DFT results

DFT (r2SCAN) gives the (10-10) face of MgLa3Sb5 (No. 193) a work function of 3.84 eV.

DFT (r2SCAN) gives the (111) face of Sn3Ge (No. 115) a surface energy of 0.72 J/m2.

DFT (r2SCAN) predicts that the (11-23) face of Cd2Mg2SeS3 (No. 160) (remark: may be polar) has a surface energy of 0.64 J/m2.

r2SCAN, of the electrons alone, at long wavelengths predicts that Na3LiMg4Al2P6O24 (No. 5) has a refractive index of 1.642 and a birefringence of 0.008.